Calculated properties

* Ag₃Te (C2/m, #12), neutral Te vacancy, 32-atom cell: DFT (PBEsol) average nearest-neighbor outward relaxation at the defect site -0.134 Å, maximum host-atom displacement 0.190 Å
* LaRu2Zn2C (P4/mmm), neutral C vacancy, 24-atom cell: DFT (r2SCAN) average nearest-neighbor outward relaxation at the defect site 0.127 Å, maximum host-atom displacement 0.127 Å
* Mg₂K₂Si₂O₇ (P3̄1m, #162), neutral Si vacancy, 39-atom cell: DFT (r2SCAN) average nearest-neighbor outward relaxation at the defect site 0.310 Å, maximum host-atom displacement 0.404 Å
* PtIr₉W₂ (P4/mmm, #123), neutral Pt vacancy, 48-atom cell: DFT (r2SCAN) average nearest-neighbor outward relaxation at the defect site -0.029 Å, maximum host-atom displacement 0.047 Å
* Pd₇Pt₅ (Cm, #8), neutral Pt vacancy (site 2 of 5), 36-atom cell: DFT (r2SCAN) average nearest-neighbor outward relaxation at the defect site -0.051 Å, maximum host-atom displacement 0.088 Å
* Rh₃Sc₂Y (P4/mmm, #123), neutral Rh vacancy (13-fold site), 24-atom cell: DFT (r2SCAN) average nearest-neighbor outward relaxation at the defect site -0.004 Å, maximum host-atom displacement 0.056 Å
* GaHf₂C (R3̄m, #166), neutral Ga vacancy, 28-atom cell: DFT (r2SCAN) average nearest-neighbor outward relaxation at the defect site 0.014 Å, maximum host-atom displacement 0.041 Å
* In4Ga3As2Sb5 (P1), neutral Ga-on-As antisite (next to 1 Ga and 5 In), 28-atom cell: DFT (PBEsol) average nearest-neighbor outward relaxation at the defect site 0.070 Å, maximum host-atom displacement 0.200 Å
* AlIn₃Zn₂O₈ (R3̄m, #166), neutral Al-on-In antisite, 28-atom cell: DFT (r2SCAN) average nearest-neighbor outward relaxation at the defect site -0.184 Å, maximum host-atom displacement 0.194 Å
* NiPtCo₂ (P4/mmm, #123), neutral Co-on-Pt antisite, 32-atom cell: DFT (r2SCAN) average nearest-neighbor outward relaxation at the defect site -0.056 Å, maximum host-atom displacement 0.069 Å
* CaFe2Al3 (Cmcm), neutral Al vacancy (7-fold site), 24-atom cell: DFT (r2SCAN) average nearest-neighbor outward relaxation at the defect site -0.012 Å, maximum host-atom displacement 0.130 Å
* Ba2LaFe3O9 (P-3m1), neutral La-on-Ba antisite, 45-atom cell: DFT (r2SCAN) average nearest-neighbor outward relaxation at the defect site -0.091 Å, maximum host-atom displacement 0.114 Å
* TiTe (I4₁md, #109), neutral Ti vacancy, 36-atom cell: DFT (r2SCAN) average nearest-neighbor outward relaxation at the defect site -0.016 Å, maximum host-atom displacement 0.085 Å
* ZnNiCe (P6̄2m, #189), neutral Ni vacancy (6-fold site), 27-atom cell: DFT (r2SCAN) average nearest-neighbor outward relaxation at the defect site -0.091 Å, maximum host-atom displacement 0.125 Å
* SnGa₂Ti₅ (Fmmm, #69), neutral Ti vacancy (site 1 of 3), 32-atom cell: DFT (PBEsol) average nearest-neighbor outward relaxation at the defect site -0.002 Å, maximum host-atom displacement 0.120 Å
* Y₂La₉Ca (P4/mmm, #123), neutral Ca-on-La antisite (site 1 of 4), 24-atom cell: DFT (r2SCAN) average nearest-neighbor outward relaxation at the defect site 0.058 Å, maximum host-atom displacement 0.107 Å